First-principles data

Task: estimate the PBEsol on HSE06 geometries result for a F dopant on an O site next to a vacancy on the N sublattice in sinoite (Si2N2O) (charge -1, spin 1/2, about C1 symmetry, nucleus: Si with 1 O at 1.63 Å and 3 N at 1.72 to 1.73 Å, 2.99 Å from the atom with the most spin) (remark: the isotropic part lacks core polarization).
Answer: isotropic ²⁹Si hyperfine coupling a -34.6 MHz and axial ²⁹Si hyperfine coupling b (A∥ = a + 2b) -1.93 MHz

Task: estimate the DD-PBE0 on HSE06 geometries result for a C dopant on an O site next to a vacancy on the O sublattice in beta-Ga2O3 (charge +1, spin 1/2, on the O site with 3 Ga at a mean 1.91 Å and the O site with 4 Ga at a mean 2.01 Å, about Cs symmetry, nucleus: Ga with 4 O at 1.88 to 2.17 Å and 1 C at 1.91 Å, 1.91 Å from the atom with the most spin, mean of 2 alike) (remark: this charge is never the stable one).
Answer: quadrupole coupling eQVzz/h of ⁶⁹Ga -59.9 MHz and net spin on the atom (in its Voronoi cell) 0.000 electrons

Task: estimate the rev-vdW-DF2 on r2SCAN+rVV10 geometries result for the reaction Si-H + HF → Si-F + H2 of one molecule with one Si-H bond in a-SiCN:H with 21 at.% H (modeled as Si46N32C26H28) (at one 1.49 Å bond picked as typical, with the attacked Si bonded to H at 1.49, N at 1.81, C at 1.94 and C at 2.13 Å, and the leaving H to 1 Si) (remark: not checked against measurements; the glass is a bond-switching model; this glass's gap and easiest reactions may be those of defects).
Answer: energy of the molecule beside the bond before it reacts (relative to the free gas and the empty glass) -1.05 eV

Q: What does r2SCAN+rVV10 give for one Ne atom in Si4O5N2 with an amorphous structure (at one cell's lowest site, centred 2.79 Å from the nearest atom of the undisturbed glass, closest contact Ne to O 2.82 Å, at rest) (remark: a learned potential made the glass)?
A: The harmonic wavenumber of the guest with the glass held still (highest mode) is 120 cm-1, the harmonic wavenumber of the guest with the glass held still (2nd highest mode) is 60 cm-1 and the harmonic wavenumber of the guest with the glass held still (3rd highest mode) is 50 cm-1.